At the CCSD(T)//ωB97X-D3(BJ) level, the gas-phase dissociation SbMe → Sb + CH3 (remark: not checked against measurements) shows a BDE at 0 K of 1.97 eV.
According to PBE0-D3(BJ)//ωB97X-D3(BJ), the removal of one hydrogen atom from an isolated MoH<sub>2</sub>Cl<sub>4</sub> molecule to leave MoHCl<sub>4</sub> (remark: not checked against measurements; the neutral has a lower form) has a BDE at 0 K of 1.41 eV.
At the r2SCAN-D4//ωB97X-D3(BJ) level, the gas-phase dissociation PO → P + O (remark: not checked against measurements) shows a BDE at 0 K of 6.09 eV.
At the r2SCAN-D4//ωB97X-D3(BJ) level, InCl<sub>2</sub>(NH<sub>2</sub>) → InCl<sub>2</sub> + NH<sub>2</sub> (gas phase) (remark: not checked against measurements) shows a BDE at 0 K of 2.69 eV.